Computed values

1. bixbyite In2O3 (space group Ia-3), Tc on In's site, charge +3, spin 1/2, on the In site with 6 O at a mean 2.19 Å, about C2 symmetry, nucleus: In with 5 O at 2.12 to 2.18 Å, 3.49 Å from the atom with the most spin, mean of 2 alike: HSE06 (remark: the isotropic part lacks core polarization) ¹¹⁵In HFC tensor principal value closest to zero 31.1 MHz, principal ¹¹⁵In hyperfine coupling constant of intermediate magnitude 31.4 MHz, largest-magnitude principal component of the indium-115 hyperfine interaction 34.6 MHz